First-principles data

With LAK on r2SCAN geometries, we obtain for a Zn atom (bonded to 4 O; 2.41 Å from the defect) at interstitial H (charge -1; as a hydroxyl; nearest metals Zn at 2.2 Å, In at 2.4 Å, Zn at 2.4 Å, Zn at 2.7 Å and Zn at 3.0 Å) in amorphous phase of In-Ga-Zn-O with 1:1:2 cation stoichiometry (remark: such values missed their lab check; a learned potential made the glass; it may ionize in a larger cell; metals trap two of the electrons, and in HSE06 such forms are almost never as stable as charge +1) a ⁶⁷Zn quadrupole coupling constant (C_Q) of 23.8 MHz.
Calculations on the reaction Hf-O + HCl → Hf-Cl + H-O of one molecule with one Hf-O bond in amorphous phase of HfAl2O5 (one representative bond of length 2.11 Å between the attacked Hf (bound to 7 O) and the departing O (bound to 2 Al and 1 Hf, at 100° and 101° to the bond)) with PBE0-D3(BJ) on r2SCAN+rVV10 geometries (remark: the same calculation in r2SCAN+rVV10 missed its lab check on reaction energies; a learned potential made the glass; other bonds change too; the search is unsure in glasses with a metal; the molecule falls apart with no barrier; the attacked bond doesn't fully break) yield an E(product) − E(empty glass) − E(free molecule) of 1.68 eV.
With r2SCAN meta-GGA, we obtain for an O atom (bonded to 3 Ga; 2.72 Å from the defect) at an O vacancy (charge +2; the missing O was bonded to 2 Ga; nearest metals Ga at 2.5 Å, Ga at 2.9 Å, Ga at 3.2 Å, Ga at 3.4 Å and Ga at 3.6 Å) in Ga2O3 (amorphous) (remark: such values missed their lab check; a learned potential made the glass; includes a lasting rearrangement of the glass) an electric quadrupole coupling constant C_Q of the O-17 nucleus of 6.99 MHz and an asymmetry parameter η of the electric field gradient tensor of 0.14.
With r2SCAN meta-GGA, we obtain for Y on Ge's site next to a vacancy of O in alpha-quartz GeO2 (space group P3121) (in its lowest form at each charge) (remark: not checked against measurements) a relaxation volume ΔV_rel of the +1 charge state, Fermi energy at the valence band edge of -3.0 Å^3, a relaxation volume ΔV_rel of the +1 charge state, Fermi energy at the conduction band edge of 3.7 Å^3, a slope of defect formation energy vs. (001) biaxial tensile strain, charge state +1, Fermi level at VBM of 22 meV/%, a strain derivative of the defect formation energy for uniaxial stress along [100] (tensile strain positive), charge state +1, E_F at the VBM, minimum over defect orientations of -12 meV/% and a max. dE_f/dε over orientations (uniaxial stress ∥ [100], tensile ε > 0, q = +1, E_F = E_VBM) of 26 meV/%.
With HSE06 hybrid DFT, we obtain for the (Lu_Hf–Sc_Hf) defect complex in monoclinic hafnia (most stable configuration of each charge state) (remark: the pair may not be bound; its two charges lie on unlike sites or axes; not checked against measurements) a Fermi level above E_V at which the stable charge state changes between 0 and -2, for a hydrostatic volume change of -1.5% of 0.960 eV, a Fermi level above E_V at which the stable charge state changes between 0 and -2, for a hydrostatic volume change of +1.5% of 0.977 eV, a defect level E(0/-2) − E_v, (001) biaxial strain of -2% of 1.043 eV, a defect level E(0/-2) − E_v, (001) biaxial strain of +2% of 0.959 eV, a defect level E(0/-2) − E_v, uniaxially stressed along [100] to -1% strain of 0.986 eV and a defect level E(0/-2) − E_v, uniaxially stressed along [100] to +1% strain of 0.946 eV.
Calculations on the recoil ejection of F from the surface of initially bare Ge(100), with buckled dimers (p(2×2)), then modified (added F: 9.4 per nm²) (kick along the outward normal to the F atom, which has 1 F-Ge bond to the surface and is outermost, 1.28 nm² cell at 0 K) with HSE06 on r2SCAN geometries (remark: the same calculation in r2SCAN missed its lab check on differences between elements' cohesive energies) yield a vertical dissociation energy for removing a neutral fluorine atom at fixed geometry of 4.77 eV.
With r2SCAN meta-GGA, we obtain for InGaZnO4:Lu (R3m, 11.1% substitution on the Zn site, [Lu] = 1.4×10²¹ cm⁻³) (crystal with separate Ga and Zn layers, neutral dopants in a periodic supercell, undoped r2SCAN lattice parameters, without SOC) (remark: the same calculation in HSE06 missed its lab check) a calculated bandgap shift upon doping, measured between the host-like band edges of 0.165 eV.
With DD-PBE0 on HSE06 geometries, we obtain for vanadium on a lattice site in cubic diamond (carbon) (charge 0, spin 1/2, about D2d symmetry, nucleus: C with 3 C at 1.50 to 1.51 Å and 1 V at 1.81 Å, 1.81 Å from the atom with the most spin, mean of 4 alike) an isotropic HFCC for ¹³C of -15.5 MHz, a dipolar ¹³C hyperfine coupling constant T (A∥ = a_iso + 2T) of -0.58 MHz and a Voronoi spin population of the atom of -0.002 electrons.